First-principles data

- HfVSe4 (P2/m): PBE+D3(BJ) near-Fermi-level density of states (DOS, window half-width ≈ 0.2 eV) 0.456 states/eV per atom, spin polarization ratio near the Fermi energy 70.33 %, maximum site-projected spin moment 1.197 μB